We ran GFN1-xTB (tight binding) on SbB5N6 in Amm2 and found that its volume is 10 Å³/atom. When KLaSn₂O₆ in I-42m, no. 121 (-2.25% isotropic strain within the (001) plane) is calculated with MACE-MPA-0 (machine-learned potential), the volume is 13 Å³/atom.